Computed values

We ran rev-vdW-DF2 on H2 adsorbed on Al/Rh-terminated RhAl(110) precovered with 3.0 N(CH3)2 per nm² (1.01 nm² cell) (remark: it may split as it lands) and found that its nearest surface Rh distance from adsorbate H is 1.70 Å and its r(H–H) within the adsorbate is 0.94 Å.